First-principles data

Within transition-state theory on optB88-vdW//r²SCAN+rVV10, the reaction Mo(cht)(CO)3 → Mo(cht)(CO)2* + CO* (Mo(cht)(CO)3 = tricarbonyl(cycloheptatriene)molybdenum) at a full inhibitor layer of aniline (bound by aniline → C6H6N* + ½ H2; 2.6 per nm²), less one molecule per cell, on clean Mo(110) (surface cell area 1.54 nm², p = 10 Pa) (remark: not checked against measurements; a spectator ligand has slipped on or left its metal; an unconfirmed saddle; the product can fall back, so it assumes a further step that takes 1 s; with estimated vibrations) is found to have a log₁₀ of the net reaction rate per surface site (s⁻¹) at 150 °C, side reactions ignored of -13.6, a log₁₀ of the net reaction rate per surface site (s⁻¹) at 250 °C, side reactions ignored of -10.9 and a log₁₀ of the net reaction rate per surface site (s⁻¹) at 350 °C, side reactions ignored of -9.1. Within transition-state theory on rev-vdW-DF2//r²SCAN+rVV10, the reaction Hf(OtBu)4 → Hf(OtBu)3* + OtBu* (Hf(OtBu)4 = tetrakis(tert-butoxo)hafnium) at a full inhibitor layer of pyridine (bound by pyridine → C5H4N* + ½ H2; 4.7 per nm²) on clean Cu(111) (surface cell area 1.48 nm², p = 10 Pa) (remark: not checked against measurements; a surface atom is drawn up, over an unknown barrier; from a constrained structure, not a true saddle; the final products' energy is unknown; with estimated vibrations) is found to have a log₁₀ of the net reaction rate per surface site (s⁻¹) at 150 °C, side reactions ignored of -44.3, a log₁₀ of the net reaction rate per surface site (s⁻¹) at 250 °C, side reactions ignored of -36.7 and a log₁₀ of the net reaction rate per surface site (s⁻¹) at 350 °C, side reactions ignored of -31.5. The reaction O-[C4H12NSi]* + Hf(MeCp)2Me2 → O-Hf(MeCp)2Me* + [C4H12NSi]Me (Hf(MeCp)2Me2 = dimethylbis(methylcyclopentadienyl)hafnium) at a full inhibitor layer of bis(dimethylamino)dimethylsilane (bound by SiMe2(NMe2)2 + H* → SiC4H12N* + C2H7N; 2.1 per nm²), less one molecule per cell, on amorphous SiO<sub>2</sub> with 4.1 OH/nm² (surface cell area 1.45 nm², p = 10 Pa) was studied in transition-state theory on ωB97M-V//r²SCAN+rVV10 (remark: not checked against measurements; a higher saddle may lie on the way; from a constrained structure, not a true saddle; one patch of a glass that a learned potential made; the reference layer relaxed to a lower form; the slab has a lower form; the true top may be higher; with estimated vibrations), where its log₁₀ of the net reaction rate per surface site (s⁻¹) at 150 °C, side reactions ignored equals -25.8, its log₁₀ of the net reaction rate per surface site (s⁻¹) at 250 °C, side reactions ignored equals -21.4 and its log₁₀ of the net reaction rate per surface site (s⁻¹) at 350 °C, side reactions ignored equals -18.3. Within transition-state theory on optB88-vdW//r²SCAN+rVV10, the reaction Hf(MeCp)2Me(OMe) → C14H19HfO* + H* (by C-H scission; Hf(MeCp)2Me(OMe) = methoxo(methyl)bis(methylcyclopentadienyl)hafnium) at a full inhibitor layer of butanal (bound by butanal → C4H7O* + ½ H2; 3.8 per nm²) on clean Ru(0001) (surface cell area 1.57 nm², p = 10 Pa) (remark: not checked against measurements; a product has no bond to the surface, and might desorb; assumes that the H is carried off; the inhibitors move aside, over an unknown barrier; with estimated vibrations) is found to have a log₁₀ of the net reaction rate per surface site (s⁻¹) at 150 °C, side reactions ignored of -11.6, a log₁₀ of the net reaction rate per surface site (s⁻¹) at 250 °C, side reactions ignored of -10.3 and a log₁₀ of the net reaction rate per surface site (s⁻¹) at 350 °C, side reactions ignored of -9.3. Within transition-state theory on r²SCAN+rVV10, the reaction O-[C5H13O2Si]* + Hf(NMe2)4 → O-Hf(NMe2)3* + [C5H13O2Si]NMe2* (Hf(NMe2)4 = tetrakis(dimethylamido)hafnium) at a full inhibitor layer of trimethoxy(propyl)silane (bound by Si(nPr)(OMe)3 + H* → SiC5H13O2* + CH4O; 2.5 per nm²) on amorphous HfO2 with 6.7 OH per nm² (1.19 nm² cell, gas at 10 Pa) (remark: not checked against measurements; from a constrained structure, not a true saddle; one patch of a glass that a learned potential made; the final products' energy is unknown; with estimated vibrations) is found to have a log₁₀ of the net reaction rate per surface site (s⁻¹) at 150 °C, side reactions ignored of -41.9, a log₁₀ of the net reaction rate per surface site (s⁻¹) at 250 °C, side reactions ignored of -35.4 and a log₁₀ of the net reaction rate per surface site (s⁻¹) at 350 °C, side reactions ignored of -30.9. The reaction thiophene → C4H4S* (with its ring open) on bare TiN(100) surface (surface cell area 1.16 nm², p = 10 Pa) was studied in transition-state theory on optB88-vdW//r²SCAN+rVV10 (remark: r2SCAN+rVV10 missed its lab check on sticking probabilities; the product can fall back, so it assumes a further step that takes 1 s), where its log₁₀ of the net reaction rate per surface site (s⁻¹) at 150 °C, side reactions ignored equals -4.7, its log₁₀ of the net reaction rate per surface site (s⁻¹) at 250 °C, side reactions ignored equals -6.3, its log₁₀ of the net reaction rate per surface site (s⁻¹) at 350 °C, side reactions ignored equals -7.4 and its log₁₀ of the net reaction rate per surface site (s⁻¹) at 450 °C, side reactions ignored equals -8.2. The reaction [C5H9O2]* + Hf(NMe2)4 → NMe2* + [C5H9O2]Hf(NMe2)3 (Hf(NMe2)4 = tetrakis(dimethylamido)hafnium) at a full inhibitor layer of pivalic acid (bound by tBuCOOH + NH2* → C5H9O2* + NH3; 3.4 per nm²), less one molecule per cell, on amorphous Si<sub>3</sub>N<sub>4</sub> with surface densities of 4.3 NH<sub>2</sub> and 4.3 NH per nm² (surface cell area 1.16 nm², p = 10 Pa) was studied in transition-state theory on optB88-vdW//r²SCAN+rVV10 (remark: not checked against measurements; from a constrained structure, not a true saddle; its edge-sharing tetrahedra may be unusually reactive; one patch of a glass that a learned potential made; the final products' energy is unknown; the slab has a lower form; with estimated vibrations), where its log₁₀ of the net reaction rate per surface site (s⁻¹) at 150 °C, side reactions ignored equals -39.7, its log₁₀ of the net reaction rate per surface site (s⁻¹) at 250 °C, side reactions ignored equals -33.4 and its log₁₀ of the net reaction rate per surface site (s⁻¹) at 350 °C, side reactions ignored equals -29.1. The reaction OH* + BuPO3H2 → O2P(OH)Bu* + H2O (BuPO3H2 = butylphosphonic acid) on OH-terminated a-MoO<sub>3</sub> (4.1 OH/nm²) as a model for molybdenum native oxide (surface cell area 1.46 nm², p = 10 Pa) was studied in transition-state theory on r²SCAN+rVV10 (remark: this method missed its lab check on sticking probabilities; a higher saddle may lie on the way; no saddle was found; one patch of a glass that a learned potential made; the path is probably at a poor site), where its log₁₀ of the net reaction rate per surface site (s⁻¹) at 150 °C, side reactions ignored equals -1.9, its log₁₀ of the net reaction rate per surface site (s⁻¹) at 250 °C, side reactions ignored equals 1.6, its log₁₀ of the net reaction rate per surface site (s⁻¹) at 350 °C, side reactions ignored equals 2.1 and its log₁₀ of the net reaction rate per surface site (s⁻¹) at 450 °C, side reactions ignored equals 1.9. Within transition-state theory on rev-vdW-DF2//r²SCAN+rVV10, the reaction Mo(CO)6 → Mo(CO)5* + CO at a full inhibitor layer of hexafluoroacetylacetone (enol) (bound by Hhfac + OH* → C5HO2F6* + H2O; 2.7 per nm²) on amorphous Al<sub>2</sub>O<sub>3</sub> with 7.2 OH/nm² (surface cell area 1.11 nm², p = 10 Pa) (remark: not checked against measurements; from a constrained structure, not a true saddle; one patch of a glass that a learned potential made; the final products' energy is unknown; the slab has a lower form; with estimated vibrations) is found to have a log₁₀ of the net reaction rate per surface site (s⁻¹) at 150 °C, side reactions ignored of -82.1, a log₁₀ of the net reaction rate per surface site (s⁻¹) at 250 °C, side reactions ignored of -66.4 and a log₁₀ of the net reaction rate per surface site (s⁻¹) at 350 °C, side reactions ignored of -55.8. Within transition-state theory on ωB97M-V//r²SCAN+rVV10, the reaction SiH3(NSi2H6) → SiH3* + NSi2H6* (opening one of the surface's Si-Si bonds) on H-capped silicon (100)-(2×1) surface, one H on each atom of the dimers (surface cell area 1.18 nm², p = 10 Pa) (remark: r2SCAN+rVV10 missed its lab check on sticking probabilities; the product can fall back, so it assumes a further step that takes 1 s; with estimated vibrations) is found to have a log₁₀ of the net reaction rate per surface site (s⁻¹) at 150 °C, side reactions ignored of -18.2, a log₁₀ of the net reaction rate per surface site (s⁻¹) at 250 °C, side reactions ignored of -15.1, a log₁₀ of the net reaction rate per surface site (s⁻¹) at 350 °C, side reactions ignored of -13.3 and a log₁₀ of the net reaction rate per surface site (s⁻¹) at 450 °C, side reactions ignored of -13.3. Within transition-state theory on ωB97M-V//r²SCAN+rVV10, the reaction Hacac → acac* + H* (by O-H scission; Hacac = acetylacetone (enol)) on amorphous Ta<sub>2</sub>O<sub>5</sub> with 4.7 OH/nm² (surface cell area 1.27 nm², p = 10 Pa) (remark: r2SCAN+rVV10 missed its lab check on sticking probabilities; one patch of a glass that a learned potential made; the product can fall back, so it assumes a further step that takes 1 s; the product is barely a minimum; the slab has a lower form; with estimated vibrations) is found to have a log₁₀ of the net reaction rate per surface site (s⁻¹) at 150 °C, side reactions ignored of -3.1, a log₁₀ of the net reaction rate per surface site (s⁻¹) at 250 °C, side reactions ignored of -4.3, a log₁₀ of the net reaction rate per surface site (s⁻¹) at 350 °C, side reactions ignored of -6.0 and a log₁₀ of the net reaction rate per surface site (s⁻¹) at 450 °C, side reactions ignored of -7.3. The reaction HfCp2Me2 → Hf(C5H5)2Me* + Me* (HfCp2Me2 = bis(cyclopentadienyl)dimethylhafnium) at a full inhibitor layer of bis(dimethylamino)dimethylsilane (bound by SiMe2(NMe2)2 → SiC4H12N* + C2H6N*; 1.3 per nm²), less one molecule per cell, on clean W(110) (surface cell area 1.48 nm², p = 10 Pa) was studied in transition-state theory on r²SCAN+rVV10 (remark: not checked against measurements; the product can fall back, so it assumes a further step that takes 1 s; with estimated vibrations), where its log₁₀ of the net reaction rate per surface site (s⁻¹) at 150 °C, side reactions ignored equals -5.3, its log₁₀ of the net reaction rate per surface site (s⁻¹) at 250 °C, side reactions ignored equals -4.3 and its log₁₀ of the net reaction rate per surface site (s⁻¹) at 350 °C, side reactions ignored equals -3.7. The reaction MoCl5 → MoCl4* + Cl* at a full inhibitor layer of trimethoxy(propyl)silane (bound by Si(nPr)(OMe)3 + H* → SiC5H13O2* + CH4O; 2.0 per nm²) on amorphous TiO<sub>2</sub> with 4.1 OH/nm² (surface cell area 1.46 nm², p = 10 Pa) was studied in transition-state theory on r²SCAN+rVV10 (remark: not checked against measurements; from a constrained structure, not a true saddle; one patch of a glass that a learned potential made; the product can fall back, so it assumes a further step that takes 1 s; the true top may be higher; with estimated vibrations), where its log₁₀ of the net reaction rate per surface site (s⁻¹) at 250 °C, side reactions ignored equals -0.7, its log₁₀ of the net reaction rate per surface site (s⁻¹) at 400 °C, side reactions ignored equals -3.7 and its log₁₀ of the net reaction rate per surface site (s⁻¹) at 550 °C, side reactions ignored equals -5.6. The reaction O-H* + Hf(NMe2)4 → O-Hf(NMe2)3* + HNMe2 (Hf(NMe2)4 = tetrakis(dimethylamido)hafnium) at a full inhibitor layer of acetic acid (bound by AcOH + OH* → C2H3O2* + H2O; 4.5 per nm²), less one molecule per cell, on hydroxylated m-ZrO<sub>2</sub>(-111) with 4.5 × 10¹⁴ bridging OH/cm² (surface cell area 1.33 nm², p = 10 Pa) was studied in transition-state theory on ωB97M-V//r²SCAN+rVV10 (remark: not checked against measurements; from a constrained structure, not a true saddle; with estimated vibrations), where its log₁₀ of the net reaction rate per surface site (s⁻¹) at 150 °C, side reactions ignored equals 4.1, its log₁₀ of the net reaction rate per surface site (s⁻¹) at 250 °C, side reactions ignored equals 3.5 and its log₁₀ of the net reaction rate per surface site (s⁻¹) at 350 °C, side reactions ignored equals 1.7.